{"compound": "CsGaCl3", "space_group": "P-1", "system": "(010) surface, 6.6 Å film", "method": "HISS+SOC", "E_vac − E_CBM [eV]": 1.28}
{"compound": "Sc5PSe4", "space_group": "I4/m", "system": "I substitutional on Se, 1 in 12", "method": "hybrid DFT (HSE06)", "D(E) averaged from about 0.4 eV below to about 0.4 eV above EF [states/eV per atom]": 0.318}
{"compound": "PtCo3Rh2Al6", "space_group": "Amm2", "method": "hybrid DFT (HSE06)", "remark": "doubtful", "spin polarization near EF [%]": 18.64}
{"compound": "TiZrCN", "space_group": "R3m", "system": "neutral Ti vacancy, 28-atom cell", "method": "DFT (PBEsol)", "D(E) averaged from about 0.4 eV below to about 0.4 eV above EF [states/eV per atom]": 0.213}